Simulation summary

Sc<sub>4</sub>ZrRh<sub>5</sub>(101) slab (P4/mmm, #123), 12.4 Å film by DFT-PBEsol → average DOS within approximately ±0.2 eV of the Fermi level 0.694 states/eV per atom
NiS<sub>6</sub>F<sub>2</sub> (P-1, #2) by rev-vdW-DF2 → ΔE<sub>f</sub> -0.6 eV/atom
FeCo<sub>3</sub>Pt<sub>4</sub> (I4/mmm, #139), point defect Va<sub>Pt</sub> (q = 0), 32-atom cell by DFT-PBEsol → average DOS within approximately ±0.4 eV of the Fermi level 1.101 states/eV per atom, spin polarization near E<sub>F</sub> -52.94 %, total spin magnetic moment of the cell 40.08 μB, largest on-site spin moment 3.052 μB
CrIr<sub>3</sub> (Pm-3m, #221) by vdW-DF-C09 → largest on-site spin moment 1.514 μB
Zr4C2TeSe (P-6m2), (11-20) surface, 6.9 Å film by DFT-HSE06 (remark: doubtful: it includes the strain energy of another functional's geometry) → E<sub>surf</sub> 1.9 J/m^2
BaVAs<sub>2</sub>O<sub>8</sub>(100) slab (C2/m, #12), 12.3 Å film by DFT-PBEsol → work function φ 6.5 eV
InSbTe<sub>4</sub>(010) slab (C2/m, #12), 6.5 Å film by DFT-HSE06 → theoretical smallest valence-to-conduction band gap at the same k-point 0.450 eV
θ-Al<sub>2</sub>Cu(101) slab, 9.4 Å film by PET-OMat-S (machine-learned potential) → E<sub>surf</sub> 1.1 J/m^2
NbSiSb (P4/nmm, #129), point defect Ga<sub>Sb</sub>, 1 in 8 by DFT-r2SCAN → average DOS within approximately ±0.4 eV of the Fermi level 0.241 states/eV per atom
Cd<sub>5</sub>Se<sub>3</sub>Te<sub>2</sub>(100) slab (I-4m2, #119), 4.4 Å film by DFT-HSE06 → E<sub>surf</sub> 0.2 J/m^2
Sr<sub>2</sub>ZrMnO<sub>6</sub> (Fm-3m, #225) by DFT-PBEsol (remark: not the ground state) → largest on-site spin moment 2.457 μB
Fe<sub>2</sub>Co<sub>3</sub>Ge (P-3m1, #164) by PBEsol+SOC → theoretical energy band gap 0.0 eV
Mg<sub>2</sub>Cd<sub>2</sub>S<sub>3</sub>Se (Amm2, #38) by DFT-PBEsol → θ<sub>D</sub> from the mean sound velocity 243.8 K
Y<sub>2</sub>NiGe<sub>6</sub>(010) slab (Amm2, #38), 5.9 Å film by DFT-HSE06 (remark: doubtful: it includes the strain energy of another functional's geometry) → E<sub>surf</sub> 1.2 J/m^2
Y<sub>2</sub>RuNi(110) slab (Fm-3m, #225), 9.5 Å film by r²SCAN+rVV10 (remark: doubtful) → average DOS within approximately ±0.2 eV of the Fermi level 0.761 states/eV per atom
V5MoFe2 (I4/mmm), Cr substituting for Mo, 1 in 4 by DFT-PBEsol → substitution energy E<sub>sub</sub> -0.2 eV
AcOBr (P4/nmm), neutral Br vacancy, 24-atom cell by DFT-PBEsol → average outward displacement of the defect's nearest neighbors -0.016 Å, maximum host-atom displacement 0.069 Å
W<sub>2</sub>Ir<sub>3</sub>RhAl<sub>2</sub> (I4mm, #107) by DFT-r2SCAN → bulk modulus B 291 GPa
WCo<sub>3</sub>Al<sub>2</sub>(110) slab (P4/mmm, #123), 7.7 Å film by DFT-r2SCAN → average DOS within approximately ±0.2 eV of the Fermi level 0.762 states/eV per atom
PtSnSe(100) slab (Pca2<sub>1</sub>, #29), 9.4 Å film by DFT-PBEsol → average nearest-neighbour interatomic distance 2.515 Å, film thickness (nucleus to nucleus) 7.819 Å, min. internuclear distance 2.432 Å
SrNbO<sub>3</sub>(11-20) slab (R-3c, #167), 11.4 Å film by DFT-PBEsol → work function φ 2.8 eV
beta-Al<sub>2</sub>TiO<sub>5</sub> (Cmcm, #63), point defect C<sub>O</sub> (next to 3 Al and 1 Ti), 1 in 30 by PBEsol+SOC → total spin magnetic moment of the cell 2 μB, largest on-site spin moment 0.717 μB, largest orbital moment magnitude on any atom 0.001 μB
B2 VRu (Pm-3m, #221), point defect Ca<sub>V</sub>, 25% Ca by DFT-HSE06 → average DOS within approximately ±0.4 eV of the Fermi level 0.660 states/eV per atom
Ti<sub>2</sub>IrRh (Cmcm, #63) by DFT-r2SCAN → unit-cell parameter a 3.036 Å, b 18.94 Å, unit cell dimension c 4.244 Å, calculated density 10.64 g/cm³, average nearest-neighbour interatomic distance 2.563 Å, min. internuclear distance 2.543 Å
CaCuAl (P31m, #157), point defect Zn<sub>Al</sub>, 1 in 9 by OFR2 (remark: doubtful: it includes the strain energy of another functional's geometry) → substitution energy E<sub>sub</sub> 0.3 eV
BaMgCu<sub>2</sub> (P6<sub>3</sub>/mmc, #194) by r²SCAN+rVV10+SOC → average DOS within approximately ±0.2 eV of the Fermi level 0.560 states/eV per atom
Ca<sub>4</sub>Al<sub>3</sub>GaO<sub>10</sub> (Cm, #8) by DFT-r2SCAN → ΔE<sub>f</sub> -3.2 eV/atom
HfZr<sub>2</sub>(10-10) slab (P6/mmm, #191), 8.6 Å film by HISS → theoretical energy band gap 0.0 eV; vs experiment: bulk HfZr2 (phase not stated): band gap = 0 eV (a metal, no gap)
In<sub>4</sub>GaAs<sub>2</sub>Sb<sub>3</sub> (I-4m2, #119) by DFT-PBEsol → volume 31 A^3/atom
Sc3HfPd4 (R-3m), (11-20) surface, 4.6 Å film by mTASK (remark: doubtful) → average DOS within approximately ±0.2 eV of the Fermi level 0.775 states/eV per atom
Ag5Al2 (R-3m), (10-11) surface, 10.0 Å film by r²SCAN+D3(BJ)-ATM (remark: doubtful: it includes the strain energy of another functional's geometry) → E<sub>surf</sub> 1.2 J/m^2
Zr4AuAs (P4/mcc), (101) surface, 4.2 Å film by DFT (LDA) (remark: doubtful: it includes the strain energy of another functional's geometry) → E<sub>surf</sub> 1.9 J/m^2